crystal, symmetry, theory, shear modulus of elasticity [GPa], modulus of elasticity [GPa]
BaLaH2OI, #129, r2SCAN+rVV10, 23, 57
Ac3Ni4Rh2B6C3, #139, DFT-r2SCAN, 71, 186
GaAl2Te3, Cmc21, r2SCAN+D4, 12, 30
ZrGa2Al, #123, DFT-r2SCAN, 42, 112
Mg8TiHg7, #160, DFT-r2SCAN, 21, 57
Sc2AsS, #194, DFT-r2SCAN, 67, 163
Cs2Sc15In15Te32, #166, r2SCAN+rVV10, 22, 55
YIrH6, #166, DFT-r2SCAN, 49, 123
Mg13RuRh6Cu21In, #146, DFT-r2SCAN, 47, 125
V2SiO4, Fd-3m, r2SCAN+U, 109, 277
Ru4ZnGeSi3, Cmcm, DFT-r2SCAN, 81, 216
VSb2I2, #166, r2SCAN+rVV10, 13, 32
TlPSeS2, #71, r2SCAN+rVV10, 12, 31
Mn2SnO6, #60, DFT-r2SCAN, 122, 309
K2CaSnSe4, #121, r2SCAN+rVV10, 10, 25
SrCaTe2, #166, r2SCAN+rVV10, 25, 62